First-principles data

zinc-blende GaAs (F-43m), vacancy of Ga, charge -2, spin 1/2, about C3v symmetry, nucleus: Ga with 4 As at 2.45 to 2.46 Å, 6.21 Å from the atom with the most spin, mean of 3 alike by PBEsol on HSE06 geometries (remark: sensitive to the k-mesh) => spin density integrated over the atom's Voronoi cell 0.007 electrons
the gas-phase reaction Ir(allyl)(cod) + NH3 → Ir(NH2)(cod) + propene, cod: 1,5-cyclooctadiene by transition-state theory on CCSD(T)//PBE0-D3(BJ) (remark: not checked against measurements; the saddle lies below the separated products; a species has a lower, rearranged form; the barrier from the reactants' complex may be much higher) => log10 of the pseudo-first-order rate coefficient (s⁻¹) at 200 °C under 100 Pa of the co-reactant -5.0, log10 of the pseudo-first-order rate coefficient (s⁻¹) at 300 °C under 100 Pa of the co-reactant -3.7, log10 of the pseudo-first-order rate coefficient (s⁻¹) at 400 °C under 100 Pa of the co-reactant -2.9
gaseous CH3CCC(CH3)O, N2 bath gas at 100 Pa, reactant at 10 Pa by unimolecular rate theory on CCSD(T)//PBE0-D3(BJ) (remark: the same calculation in ωB97M-V missed its lab check on main-group rates; faster routes may be missing) => log10 of an upper bound on the total one-step unimolecular decomposition rate in s⁻¹ at 100 °C -32.0, log10 of an upper bound on the total one-step unimolecular decomposition rate in s⁻¹ at 200 °C -21.3, log10 of an upper bound on the total one-step unimolecular decomposition rate in s⁻¹ at 300 °C -14.3, log10 of an upper bound on the total one-step unimolecular decomposition rate in s⁻¹ at 400 °C -9.4, conservative (lower-bound) decomposition temperature, total one-step unimolecular rate of 0.01 s⁻¹ 645 °C
alpha-quartz silicon dioxide, platinum at an interstitial site (Pt_i), charge +1, spin 1/2, about C2 symmetry, nucleus: O with 2 Si at 1.63 to 1.64 Å, 2.52 Å from the atom with the most spin, mean of 2 alike by PBEsol on HSE06 geometries => ¹⁷O isotropic hyperfine coupling constant -32.4 MHz, ¹⁷O axial hyperfine parameter b with A∥ = a + 2b -10.4 MHz, ¹⁷O quadrupole coupling constant -4.91 MHz, spin density integrated over the atom's Voronoi cell 0.070 electrons